Simulation summary

## AuNiTi2 [P4mm]
MACE-MPA-0 (machine-learned potential) results
G_VRH: 62.27 GPa
Young's modulus (Voigt–Reuss–Hill average): 163.6 GPa
C11: 200.1 GPa
C12: 126.6 GPa
C13: 119.0 GPa
C33: 188.0 GPa